Computed values

Within DFT-PBEsol, the band of the bend of CH bonded to two C and Ru (the 5th highest in wavenumber of 6 such; 2 modes per cell) at the reacting site before the step O-Ru(C5H5)(CO)2* + H2O → O-Ru(OH)(CO)2* + CpH (earlier: RuCpEt(CO)2 binds at O-H and loses Et as C2H6) on α-cristobalite SiO2(101) surface with 4.9 single silanol groups per nm² (cell covering 1.6 square nanometres) (remark: such values missed their lab check in r2SCAN+rVV10) is found to have an intensity-weighted centroid of the harmonic frequencies of 920 cm⁻¹.

Within DFT-r2SCAN, Si at the Y position neighboring Hf at the Y position in bixbyite Y2O3 (charge -2, C1 symmetry, further mode above the host's phonon bands: the 2nd highest of 2, largest on an O with 3 Y as neighbours) is found to have a ν_harm of 644 cm⁻¹.

Within r2SCAN+rVV10, the band of the O-H stretch of OH bonded to two Al (the lower in wavenumber of 2 such; one mode per cell) at the reacting site before the step O-H* + Si(nPr)Cl3 → O-Si(nPr)Cl2* + HCl on α-Al2O3(0001) (hydroxylated, bridging OH: 15.3 nm⁻²) (cell covering 1.4 square nanometres) (remark: such values missed their lab check in r2SCAN+rVV10) is found to have a ν̃_harm of 3806 cm⁻¹, an anharmonic wavenumber estimated from a Morse potential of 3619 cm⁻¹ and a harmonic wavenumber with deuterium substituted for hydrogen of 2769 cm⁻¹.

Within r2SCAN+rVV10, the band of the symmetric C-H stretch of CH3 bonded to Al (the higher in wavenumber of 2 such; one mode per cell) at the reacting site before the step AlMe2* → AlMe* + Me* (earlier: AlMe3 monomer dissociates at its bond to Me) on bare surface of amorphous InGaZnO4 (cell covering 1.2 square nanometres) (remark: such values missed their lab check in r2SCAN+rVV10; one small patch, and a learned potential made the glass) is found to have a ν̃_harm of 2989 cm⁻¹, an anharmonic wavenumber estimated from a Morse potential of 2860 cm⁻¹ and a harmonic wavenumber with deuterium substituted for hydrogen of 2148 cm⁻¹.